First-principles data

Compound	Symmetry	System	Method	Remark	Result
surface reaction CH₃C(C)C(CH)O_ads → CH₃C(C)CO_ads + CH_ads over Ru(0001)	-	-	harmonic transition-state theory on r2SCAN+rVV10//rev-vdW-DF2	the same calculation in rev-vdW-DF2 missed its lab check on barriers	log10 k_fwd (s⁻¹) at 200 °C 8.2; log10 k_fwd (s⁻¹) at 300 °C 9.1; log10 k_fwd (s⁻¹) at 400 °C 9.7; lg(k_rev/s⁻¹) at 300 °C, site-normalised, unit coverages 2.6
cleavage of the Si–N bond by aqueous HF₂⁻ in the Si(CH₃)(OH)₂-NHSiH₃ cluster model of SiCN	-	extra explicit waters: 3, etchant: 1 M, mechanism: associative	ωB97M-V/SMD//B3LYP-D4	this method missed its lab check; in ωB97M-V/SMD it lies below a neighboring minimum, so is no barrier from that side	ΔG(isolated reactants → transition state 2) for cleavage of the Si–N bond at 25 °C 9.4 kJ/mol
aqueous-phase Zr–N bond scission by F⁻ in the model cluster Zr(OH)₃-NHZr(OH)₃ for the oxidised surface of zirconium nitride	-	3 additional explicit water molecules, 1 M etchant, pathway in which the metal first binds the incoming group	PBE0-D3(BJ)/SMD//B3LYP-D4	this method missed its lab check; the metal has fewer neighbors than in many solids, so may react far more easily than its film; the metal may hold too few waters; ωB97M-V's barriers on metals are below measured ones; forms with a further bridge, which can be much lower, were left out	Gibbs free energy barrier at 25 °C (largest rise from the reactants or any preceding minimum) 50.3 kJ/mol; per-bond log10 TST rate (rate in s⁻¹) for 1 M etchant at T = 25 °C 4.0
magnesium-doped wurtzite ZnO (66.7% of cation sites)	-	(0001) growth plane, -3% biaxial strain, one quasi-random Mg₃₂Zn₁₆O₄₈ simulation cell, free of domain walls	r2SCAN meta-GGA	not checked against measurements	elastic tensor component C11 220 GPa; elastic tensor component C12 126 GPa; elastic tensor component C13 104 GPa; elastic tensor component C33 240 GPa; elastic tensor component C44 40 GPa
Ta (tantalum metal)	#229	freestanding [110]-oriented nanowire, 1.09 nm in diameter,, 24-atom repeat unit, axial transport at 300 K	RPBE on rescaled r2SCAN geometries	not checked against measurements; functionals differ widely on its moments	Sharvin conductance 12.2 G₀; ballistic conductance per unit area 1.00 ×10¹⁵ S/m²; ballistic conductance per unit area relative to bulk 0.594; (σ/τ)/(σ/τ)_bulk at equal constant τ 0.329
aqueous conversion of [Zr(NH2O)(OH)(H2O)5]²⁺ (distorted dodecahedral, singlet, ligand bound by 1 O on N and 1 amine N) to [Zr(NH2O)(OH)(H2O)4]²⁺ (pentagonal bipyramidal, singlet, ligand bound by 1 O on N and 1 amine N)	-	balanced by liquid water; ligand, in any protonation state: hydroxylamine	LC-ωPBE-D3(BJ)/SMD//B3LYP-D4 with no outer waters	not checked against measurements	Gibbs energy change under standard-state conditions at 25 °C -12.5 kJ/mol
Si(111), with one H on each top Si atom, then modified (H replaced by Br: 5.2 per nm²)	-	recoil ejection of Br from the surface, kick along the outward normal to the Br atom, which has 1 Br-Si bond to the surface and is outermost, 1.15 nm² cell at 0 K, one trajectory after a recoil of 4.904 eV	r2SCAN molecular dynamics	-	maximum restoring force on the Br atom 2.38 eV/Å; outward normal displacement of Br at peak force 0.60 Å; ejection angle from the surface normal as the Br clears the surface 2 degrees; tangential kinetic energy of the bromine atom as it breaks free of the surface 0.00 eV; E_kin of the slab at the instant the ejected Br clears the surface 0.35 eV; largest substrate-atom displacement u_max at the instant the emitted Br gets clear 0.57 Å
monoclinic zirconium dioxide	#14	Cᵢ center, charge +1, spin 1/2, about C1 symmetry, nucleus: O with 4 Zr at 2.10 to 2.26 Å, 2.57 Å from the atom with the most spin	r2SCAN on HSE06 geometries	this charge is never the stable one	quadrupolar coupling constant χ of oxygen-17 -0.94 MHz; spin density integrated over the atom's Voronoi cell 0.019 electrons
monoclinic hafnia	-	Sn_Hf center, M_tot = 1 μ_B at q = -1, M_tot = 0 μ_B at q = -2	DD-r2SCAN + one-dimensional multiphonon theory with HSE06 coupling	one charge is never the lowest (negative U); such values missed their lab check badly, and real capture can be far faster	direct multiphonon-emission cross section for conduction-band electron capture at 300 K, q = -1 4.9e-17 cm²
adlayer of RuCp on Ru/Si-terminated CsCl-type RuSi(110)	-	surface cell area 0.97 nm²	rev-vdW-DF2	not checked against measurements; lies above a mixture of thinner and denser layers in rev-vdW-DF2	E_form per adsorbate (mean, 2.1 nm⁻², reference states Ru(s), CH₄(g), H₂(g)) 5.46 eV
the gas-phase dissociative ionization e⁻ + Au(C2H4) → Au + C2H4⁺ + 2 e⁻	-	-	B2GP-PLYP-D3(BJ)//ωB97X-D3(BJ)	not checked against measurements	thermochemical threshold at 0 K 10.83 eV
AlH₃(AsH₃)⁺ → H⁺ + AlH₂(AsH₃) in the gas phase	-	-	ωB97M-V//ωB97X-D3(BJ)	not checked against measurements	ΔE of dissociation at 0 K 7.99 eV